DFT results

We ran PET-OMat-S+D3(BJ) (machine-learned potential) on the neutral V_{Sb} defect (site 1 of 2) in monoclinic ScBiSb2Te6 (Cm, monoclinic) (30-atom supercell, referenced to the pure elements) and found that its E_form is 1.60 eV.
When vanadium on the niobium site in tetragonal Nb4BSi (P4/mcc, tetragonal) (sublattice concentration 1/16) is calculated with r²SCAN (remark: doubtful: the cells may differ in a second way, such as a distortion that only some of them made, so their differences needn't come from the stated change), the electronic DOS in a window of about ±0.4 eV centered on the Fermi energy is 0.489 states/eV per atom.